Simulation summary

CuInPd2 (No. 225) / HISS / volume: 15 Å³/atom
AuMgBi (R-3m) / PET-OMat-S (machine-learned potential) / bulk modulus K: 62 GPa
CuNiSi2Ti (No. 119) / HSE06 / heat of formation: -0.5 eV atom⁻¹
MgCd3Te4 (P-4m2) / PBEsol / minimum optical phonon frequency ω_min at the Γ point (imaginary modes negative): 31.82 cm-1